{"formula": "trigonal ScGaBN3", "sg": "P3m1, No. 156", "xc": "LDA", "volume [Å³/atom]": 10.2}